Task: estimate the r2SCAN result for Al5PdCoSr in Imm2.
Answer: reflectance (450 nm) 50 %, reflectance (550 nm) 51 %, reflectance (633 nm) 51 % and reflectance (650 nm) 50 %